crystal & symmetry & system & method & result \\
\hline
Ba4Sr3MgGe4 & Pm & +2.25% biaxial strain in the (001) plane & DFT-r2SCAN & theoretical band gap 0.39 eV \\
FeGa & Pm-3m, no. 221 & - & PET-OMat-S (machine-learned potential) & bulk elastic modulus 165 GPa \\
AlCuTi2 & Pmmm, no. 47 & +3% biaxial strain in (001), no Poisson relaxation & DFT-r2SCAN & DOS within ~0.2 eV of EF 0.783 states/eV per atom; E(ε) − E(0) 22.89 meV per atom; average in-plane stress (tensile positive) 7.882 GPa \\
BePbS2 & R-3m, no. 166 & at p = 1.5 GPa & DFT-r2SCAN & cell volume per atom 18.4 Å³ per atom \\